At the revPBE level, manganese bismuth chloride (Mn2BiCl) [P3m1] (P = 6 GPa) shows a maximum site-projected spin moment of 3.625 Bohr magnetons.